Q: What does PBE give for Ge5C3 (P-43m) (remark: without LO-TO splitting)?
A: The highest optical phonon frequency at Γ is 583 cm⁻¹.

Q: What does r2SCAN give for TaH2 (Fm-3m) (remark: without LO-TO splitting)?
A: The highest optical phonon frequency at Γ is 1306 cm⁻¹.

Task: estimate the PBEsol result for AgNa3O2 (R-3m) (remark: without LO-TO splitting).
Answer: highest optical phonon frequency at Γ 510 cm⁻¹

Q: What does CHGNet 0.3.0 (machine-learned potential) give for LiZnN (F-43m) (remark: without LO-TO splitting)?
A: The highest optical phonon frequency at Γ is 357 cm⁻¹.

Task: estimate the PBEsol result for ZrSi2N4 (R3m) (remark: without LO-TO splitting).
Answer: highest optical phonon frequency at Γ 918 cm⁻¹

Task: estimate the PBE+D3(BJ) result for SrAgAs (P63/mmc) (remark: without LO-TO splitting).
Answer: highest optical phonon frequency at Γ 183 cm⁻¹

Q: What does PET-OMat-S (machine-learned potential) give for RuPtAgAl (F-43m) (remark: without LO-TO splitting)?
A: The highest optical phonon frequency at Γ is 240 cm⁻¹.

Task: estimate the PET-OMat-S (machine-learned potential) result for Tl2LiInCl6 (P4/mmm) (remark: without LO-TO splitting).
Answer: highest optical phonon frequency at Γ 294 cm⁻¹

Task: estimate the BLYP result for MnZn (Pm-3m) (remark: without LO-TO splitting).
Answer: highest optical phonon frequency at Γ 197 cm⁻¹

Q: What does PBE give for LaLuO2S (P3m1) (remark: without LO-TO splitting)?
A: The highest optical phonon frequency at Γ is 673 cm⁻¹.

Q: What does MACE-MPA-0 (machine-learned potential) give for MoRu (P-6m2) (remark: without LO-TO splitting)?
A: The highest optical phonon frequency at Γ is 119 cm⁻¹.

Task: estimate the r2SCAN result for ordered Mg0.5Cd0.5S (R3m) (remark: without LO-TO splitting).
Answer: highest optical phonon frequency at Γ 340 cm⁻¹